Calculated properties

| Compound | Case | Method | WBI of the Ge–N bond to the leaving group | Partial charge on the central Ge from IAO population analysis [e] | IAO charge q(N) of the leaving atom [e] | WBI(Ge–F, forming) |
|---|---|---|---|---|---|---|
| the fourth transition state in the aqueous cleavage of the Ge-N bond of GeF3-NH2 (a cluster model of the oxidised surface of a nitride of Ge) by HF2⁻ | 3 further explicit waters, etchant at 1 mol/L, associative path; at this point: Ge-F forms and H transfer | ωB97M-V/SMD//B3LYP-D4 | 0.51 | 1.84 | -0.75 | 0.07 |